Computed values

According to r2SCAN+rVV10, HfO2 in the monoclinic P21/c phase (clamped to the polar phase's (001) plane at +2% biaxial strain, in its own lowest orientation) has an effective coordination number of Hf of 6.7, a mean bond length of Hf of 2.124 Å, an effective coordination number of O of 3.4 and a mean bond length of O of 2.126 Å.